Task: estimate the r²SCAN result for the V_{In}–N_{O} complex in c-In2O3 (charge +4, C1 symmetry, local vibrational mode: the 3rd highest of 6 found about its light atoms, mainly a stretch of O-N) (remark: its lab check passed, but had no case like this; further local modes may be missing).
Answer: change in harmonic vibrational frequency on ¹⁵N labelling of the ¹⁴N atom of the defect -4.5 cm-1

Q: What does CCSD(T)//ωB97X-D3(BJ) give for dissociative ionization of gaseous W(CO)(NO) by electron impact to give W(NO) + CO⁺ + 2 e⁻ (remark: not checked against measurements; some of this molecule's thresholds have a large triples correction; spin-contaminated; a ground state's spin is unsure)?
A: The Eth (thermochemical, 0 K) is 15.64 eV.